Calculated properties

orthorhombic gadolinium (space group No. 67); DFT-r2SCAN; minimum Gd–Gd interatomic distance: 3.47 Å
C14H26Cl4Hg2N2O4P2S2 (space group P-1); r2SCAN+rVV10; shortest H–Cl bond length: 2.23 Å; shortest Hg–S bond length: 2.47 Å; shortest Hg–Cl bond length: 2.51 Å
monoclinic CuNaPbS2 (space group No. 13); DFT-r2SCAN; shortest Cu–S bond length: 2.12 Å; shortest Pb–S bond length: 2.80 Å; shortest Na–S bond length: 2.84 Å
tetragonal IrRh2Ta (space group No. 123); DFT-r2SCAN; minimum Rh–Rh interatomic distance: 2.73 Å; shortest Ta–Ir bond length: 2.73 Å
monoclinic Fe2Ir5Ni2 (space group No. 12); DFT-r2SCAN; shortest Ni–Ir bond length: 2.59 Å; shortest Fe–Ir bond length: 2.62 Å; minimum Ir–Ir interatomic distance: 2.63 Å
monoclinic Ge4La2Sr3 (space group No. 14); DFT-r2SCAN; minimum Ge–Ge interatomic distance: 2.57 Å; shortest La–Ge bond length: 3.05 Å; shortest Sr–Ge bond length: 3.25 Å
Na2CdUSe4 (space group P2/m); r2SCAN+rVV10; shortest U–Se bond length: 2.81 Å; shortest Cd–Se bond length: 2.84 Å; shortest Na–Se bond length: 2.93 Å
KGaH4 (space group Pnma); DFT-r2SCAN; shortest Ga–H bond length: 1.58 Å; shortest K–H bond length: 2.75 Å
orthorhombic F8Pb2RbY (space group No. 47); DFT-r2SCAN; shortest Y–F bond length: 2.26 Å; shortest Pb–F bond length: 2.40 Å; shortest Rb–F bond length: 2.68 Å
orthorhombic CoHf (space group No. 71); DFT-r2SCAN; shortest Hf–Co bond length: 2.57 Å
tetragonal O6OsRa3 (space group No. 87); DFT-r2SCAN; shortest Os–O bond length: 1.91 Å; shortest Ra–O bond length: 2.62 Å
monoclinic Cl8K2Th (space group No. 12); r2SCAN+rVV10; minimum Cl–Cl interatomic distance: 2.06 Å; shortest Th–Cl bond length: 2.69 Å; shortest K–Cl bond length: 3.06 Å
orthorhombic AgSbSe (space group No. 62); r2SCAN+rVV10; shortest Sb–Se bond length: 2.57 Å; shortest Ag–Se bond length: 2.62 Å
orthorhombic Br2ClCuLi2 (space group No. 36); DFT-r2SCAN; shortest Cu–Cl bond length: 2.31 Å; shortest Li–Cl bond length: 2.37 Å; shortest Cu–Br bond length: 2.46 Å
Zr6PdSn2 (space group P-62m); DFT-r2SCAN; shortest Zr–Pd bond length: 2.71 Å; shortest Zr–Sn bond length: 3.03 Å
monoclinic AlMnPd4 (space group No. 12); DFT-r2SCAN; shortest Pd–Al bond length: 2.56 Å; shortest Mn–Pd bond length: 2.62 Å
cubic GdLiPdSn (space group No. 216); DFT-r2SCAN; shortest Gd–Pd bond length: 2.92 Å; shortest Li–Gd bond length: 2.92 Å; shortest Li–Sn bond length: 2.92 Å
cubic Ca4Ni (space group No. 221); DFT-r2SCAN; shortest Ca–Ni bond length: 2.79 Å; minimum Ca–Ca interatomic distance: 3.94 Å
orthorhombic Au2La4N (space group No. 64); DFT-r2SCAN; shortest La–N bond length: 2.59 Å; shortest La–Au bond length: 3.00 Å
hexagonal CGe3Nb5 (space group No. 193); DFT-r2SCAN; shortest Nb–C bond length: 2.22 Å; shortest Nb–Ge bond length: 2.68 Å
orthorhombic Ir2Re (space group No. 63); DFT-r2SCAN; minimum Ir–Ir interatomic distance: 2.68 Å; shortest Re–Ir bond length: 2.71 Å
orthorhombic CoCuO4Pd (space group No. 74); r2SCAN+U; shortest Co–O bond length: 1.93 Å; shortest Cu–O bond length: 1.97 Å; shortest Pd–O bond length: 2.03 Å
Ba2SrCaAu (space group P4/mmm); DFT-r2SCAN; shortest Sr–Au bond length: 3.12 Å; shortest Ba–Au bond length: 3.21 Å; shortest Ba–Ca bond length: 4.47 Å
orthorhombic Be4Ca2Pt5 (space group No. 69); DFT-r2SCAN; shortest Pt–Be bond length: 2.26 Å; shortest Ca–Pt bond length: 3.16 Å